Compound	Case	Method	Remark	Thermochemical threshold at 0 K [eV]
gas-phase dissociative electron attachment e⁻ + Rh(hfac)(cod) → Rh(hfac)⁻ + cod	cod: 1,5-cyclooctadiene, hfac: hexafluoroacetylacetonato	r2SCAN-D4//ωB97X-D3(BJ)	not checked against measurements	2.23
the gas-phase ion-pair formation e⁻ + IrI4 → IrI3⁺ + I⁻ + e⁻	-	PBE0-D3(BJ)//ωB97X-D3(BJ)	not checked against measurements; a ground state's spin is unsure	7.06
the gas-phase dissociative electron attachment e⁻ + AlMe2(NEt2) → AlMe(NEt2) + CH3⁻	-	ωB97M-V//ωB97X-D3(BJ)	not checked against measurements	3.65
gas-phase ion-pair formation e⁻ + GaMeF2 → GaF2⁻ + CH3⁺ + e⁻	-	B2GP-PLYP-D3(BJ)//ωB97X-D3(BJ)	not checked against measurements	10.22
ScCl₂⁺ + NCO⁻ channel in the electron-impact ion-pair dissociation of gas-phase ScCl₂(NCO)	-	B2GP-PLYP-D3(BJ)//ωB97X-D3(BJ)	not checked against measurements	8.93
dissociative electron capture by CH₃CF₂CH₃ in the gas phase giving CH₃CF₂ + CH₃⁻	parent molecule: 2,2-difluoropropane	CCSD(T)//ωB97X-D3(BJ)	not checked against measurements	4.03
gas-phase negative ion formation via e⁻ + SeO₂Cl → SeOCl⁻ + O	-	ωB97M-V//ωB97X-D3(BJ)	not checked against measurements; a ground state's spin is unsure	0.16
gas-phase dissociative ionization e⁻ + Pt(PMe3) → Pt⁺ + PMe3 + 2 e⁻	-	CCSD(T)//ωB97X-D3(BJ)	not checked against measurements; includes a large, rough spin-orbit shift	12.20
TiCl⁻ formation through loss of neutral NH₂ in DEA to gaseous TiCl(NH₂)	-	PBE0-D3(BJ)//ωB97X-D3(BJ)	not checked against measurements	2.95
gas-phase dissociative ionization e⁻ + Mo(CO)4(PMe3) → Mo(CO)3(PMe3)⁺ + CO + 2 e⁻	-	B2GP-PLYP-D3(BJ)//ωB97X-D3(BJ)	not checked against measurements	8.97
gas-phase reaction e + BiOCl → BiCl + O⁺ + 2e	-	ωB97M-V//ωB97X-D3(BJ)	not checked against measurements	17.05
gas-phase ion-pair formation e⁻ + Ni(CO)3(OH2) → Ni(CO)2(OH2)⁻ (as loosely held pieces) + CO⁺ + e⁻	-	PBE0-D3(BJ)//ωB97X-D3(BJ)	not checked against measurements; the double hybrid and the other functionals disagree	14.50
the gas-phase dissociative electron attachment e⁻ + Ta(OMe)4 → Ta(OMe)3⁻ + OCH3	-	ωB97M-V//ωB97X-D3(BJ)	not checked against measurements	4.15
dissociative ionization of gas-phase MoOCl(NH₂) by electron impact to give MoCl(NH₂)⁺ + O + 2e⁻	-	PBE0-D3(BJ)//ωB97X-D3(BJ)	not checked against measurements; a ground state's spin is unsure	13.95
the gas-phase ion-pair formation e⁻ + Ni(OMe) → Ni⁺ + OCH3⁻ + e⁻	-	CCSD(T)//ωB97X-D3(BJ)	not checked against measurements; spin-contaminated	8.93
the gas-phase dissociative ionization e⁻ + MoF2(OH) → MoF(OH)⁺ + F + 2 e⁻	-	CCSD(T)//ωB97X-D3(BJ)	not checked against measurements	13.31
gas-phase dissociative ionization e⁻ + SnMe2I → SnMe2 + I⁺ + 2 e⁻	-	CCSD(T)//ωB97X-D3(BJ)	not checked against measurements	12.00
electron capture by gaseous Al(OAc)₃ with loss of OAc and rearrangement of the resulting Al(OAc)₂⁻ ion	-	PBE0-D3(BJ)//ωB97X-D3(BJ)	not checked against measurements	4.63
gas-phase dissociative ionization e⁻ + AlCl2(OPh) → AlCl2⁺ + OPh + 2 e⁻	-	B2GP-PLYP-D3(BJ)//ωB97X-D3(BJ)	not checked against measurements; spin-contaminated	12.11
gas-phase dissociative electron attachment e⁻ + TeCl(OMe) → Te(OMe) + Cl⁻	-	B2GP-PLYP-D3(BJ)//ωB97X-D3(BJ)	not checked against measurements	-0.84
the gas-phase dissociative electron attachment e⁻ + GaCl2(OSiMe3) → GaCl2⁻ + OSiMe3	-	PBE0-D3(BJ)//ωB97X-D3(BJ)	not checked against measurements	1.27
gas-phase negative ion formation via e⁻ + AlOCl → AlCl⁻ + O	-	ωB97M-V//ωB97X-D3(BJ)	not checked against measurements	4.16
gas-phase dissociative ionization e⁻ + GeMeF2 → GeF2 + CH3⁺ + 2 e⁻	-	PBE0-D3(BJ)//ωB97X-D3(BJ)	not checked against measurements	11.07
gas-phase dissociative electron attachment e⁻ + SnCl2(NEtMe) → SnCl(NEtMe) + Cl⁻	-	PBE0-D3(BJ)//ωB97X-D3(BJ)	not checked against measurements	-1.20
gas-phase dissociative ionization e⁻ + MnMe(CO)2 → MnMe(CO) + CO⁺ + 2 e⁻	-	ωB97M-V//ωB97X-D3(BJ)	not checked against measurements; a structure keeps a stray imaginary mode	14.76
gas-phase ion-pair formation e⁻ + SiEtCl3 → SiEtCl2⁺ + Cl⁻ + e⁻	-	B2GP-PLYP-D3(BJ)//ωB97X-D3(BJ)	not checked against measurements	8.34
gas-phase dissociative electron attachment e⁻ + Hdmap → (CH3)2NCH2C(CH3)OH + H⁻	parent molecule: 1-dimethylamino-2-propanol	r2SCAN-D4//ωB97X-D3(BJ)	not checked against measurements	2.94
gas-phase dissociative electron attachment e⁻ + Si(tBu)Cl2 → SiCl2 + tBu⁻	-	B2GP-PLYP-D3(BJ)//ωB97X-D3(BJ)	not checked against measurements	1.88
gas-phase negative ion formation via e⁻ + MoF₂Cl₂ → MoFCl₂⁻ + F	-	PBE0-D3(BJ)//ωB97X-D3(BJ)	not checked against measurements	2.47
the gas-phase dissociative ionization e⁻ + SiH3(CF3) → SiH2(CF3) + H⁺ + 2 e⁻	-	B2GP-PLYP-D3(BJ)//ωB97X-D3(BJ)	not checked against measurements	17.45
gas-phase ion-pair formation e⁻ + AlMe2(GeH3) → AlMe2⁺ + GeH3⁻ + e⁻	-	CCSD(T)//ωB97X-D3(BJ)	not checked against measurements	7.59
CuF(g) + e⁻ → Cu⁻(g) + F(g)	-	ωB97M-V//ωB97X-D3(BJ)	not checked against measurements	3.12